DFT results

With r²SCAN+D3(BJ), we obtain for Ti substituting for Hf in HfNbSnS6 (P3m1) (1 in 4) a substitution energy E_sub of 0.94 eV. With MACE-MPA-0+D3(BJ) (machine-learned potential), we obtain for Br substituting for Se (site 2 of 4) in WMoSe4 (P-3m1) (1 in 24) a substitution energy E_sub of 0.56 eV. With PBEsol, we obtain for B substituting for Si (BSi) in β-SiC (on 1 of 27 sublattice sites) (remark: doubtful: it includes the strain energy of another functional's geometry) a substitution energy E_sub of 2.48 eV. Calculations on Pt substituting for Cu (PtCu) (next to 3 Ag and 8 Al) in CoAgCu₂Al₆ (#156) (on 1 of 6 sublattice sites) with PBEsol yield a substitution energy E_sub of -2.16 eV. Calculations on Ga substituting for Si (GaSi) in Hf₂SnSiO₈ (#119) (on 1 of 4 sublattice sites) with PBE yield a substitution energy E_sub of 5.34 eV. With r²SCAN, we obtain for Al substituting for Sn (AlSn) in Ni₄AuCuSn₂ (#166) (on 1 of 8 sublattice sites) a substitution energy E_sub of -0.94 eV. With MACE-MPA-0 (machine-learned potential), we obtain for Cl substituting for Se (ClSe) (site 1 of 3) in NbMoSe₃Te (#156) (on 1 of 12 sublattice sites) (remark: doubtful: it includes the strain energy of another functional's geometry) a substitution energy E_sub of 0.44 eV. With vdW-DF2, we obtain for In substituting for Zn (next to 4 S) in Zn2SSe (P-4m2) (1 in 16) (remark: doubtful: it includes the strain energy of another functional's geometry) a substitution energy E_sub of 1.39 eV. Calculations on F substituting for O in Li3OCl (Pm-3m) (1 in 8) with PBEsol yield a substitution energy E_sub of 1.88 eV. With revTPSS, we obtain for Mo substituting for Nb (MoNb) in HfNbC₂ (#166) (on 1 of 7 sublattice sites) (remark: doubtful: it includes the strain energy of another functional's geometry) a substitution energy E_sub of 1.39 eV. Calculations on Cl substituting for S (ClS) in a sheet of TiSTe (biaxial ε∥ = +3%, doping level 1 in 12) with r²SCAN yield a substitution energy E_sub of -0.10 eV. Calculations on In substituting for Pb (InPb) in Ba₂HfPbO₆ (#123) (on 1 of 4 sublattice sites) with PBEsol yield a substitution energy E_sub of -0.43 eV. Calculations on Br substituting for Se (BrSe) in W₂Mo₂S₇Se (#156) (on 1 of 4 sublattice sites) with MACE-MPA-0+D3(BJ) (machine-learned potential) yield a substitution energy E_sub of 0.56 eV. Calculations on Si substituting for Al (SiAl) (site 1 of 2) in ScGaAl₂N₄ (#156) (on 1 of 8 sublattice sites) with PBEsol yield a substitution energy E_sub of 1.66 eV. Calculations on Ag substituting for Ir (AgIr) (next to 3 Ni, 1 Ru and 6 Si) in RuIr₃Ni₂Si₃ (#156) (on 1 of 12 sublattice sites) with LAK (remark: doubtful: it includes the strain energy of another functional's geometry) yield a substitution energy E_sub of 2.39 eV. Calculations on Se substituting for S (SeS) in CuBiSCl₂ (#63) (on 1 of 6 sublattice sites) with PBE+D3 (remark: doubtful: it includes the strain energy of another functional's geometry) yield a substitution energy E_sub of 0.51 eV. With r²SCAN, we obtain for Fe substituting for Mg (FeMg) in B1 MgO (on 1 of 27 sublattice sites) (remark: doubtful: it includes the strain energy of another functional's geometry) a substitution energy E_sub of 4.15 eV. With PET-OMat-S (machine-learned potential), we obtain for Sn substituting for Ga (SnGa) (6-fold site) in Ga₃Te₄ (#141) (on 1 of 12 sublattice sites) a substitution energy E_sub of 0.09 eV. With PBEsol, we obtain for Se substituting for N (SeN) in HfZrCN (#156) (on 1 of 9 sublattice sites) (remark: doubtful: it includes the strain energy of another functional's geometry) a substitution energy E_sub of 4.05 eV. Calculations on In substituting for Ga (InGa) in GaP (#166) (on 1 of 26 sublattice sites) with r²SCAN+D3(BJ) yield a substitution energy E_sub of 0.48 eV. Calculations on Si substituting for As (SiAs) in In₂PAs (#115) (on 1 of 8 sublattice sites) with PBE (remark: doubtful) yield a substitution energy E_sub of 1.53 eV. Calculations on Bi substituting for Sb (BiSb) in SrAg₄Sb₂ (#166) (on 1 of 8 sublattice sites) with PET-MAD-S 1.6 (machine-learned potential) yield a substitution energy E_sub of 0.37 eV. With MACE-MPA-0 (machine-learned potential), we obtain for substitutional As (AsP) in a sheet of P (biaxial ε∥ = +0.8%, doping level 1 in 32) a substitution energy E_sub of 0.07 eV. Calculations on Ni substituting for Ag (NiAg) in CoAg (#166) (on 1 of 16 sublattice sites) with r²SCAN (remark: doubtful: it includes the strain energy of another functional's geometry) yield a substitution energy E_sub of -0.17 eV.